Calculated properties

formula, space group, method, remark, highest zone-center phonon frequency [cm⁻¹]
TaNb4N5, #8, PET-MAD-S 1.6 (machine-learned potential), without LO-TO splitting, 707